Calculated properties

With r2SCAN, we obtain for CuI (space group F-43m) (tensile axis ∥ [100], all other σ_ij = 0) (remark: past the first instability in r2SCAN) a Cu-I bond length (most elongated bond of this type) under a tensile strain of 60% of 3.070 angstrom, a Cu-I bond length (most elongated bond of this type) under a tensile strain of 62.5% of 3.099 angstrom, a Cu-I bond length (most elongated bond of this type) under a tensile strain of 65% of 3.129 angstrom, a Cu-I bond length (most elongated bond of this type) under a tensile strain of 67.5% of 3.157 angstrom and a Cu-I bond length (most elongated bond of this type) under a tensile strain of 70% of 3.185 angstrom.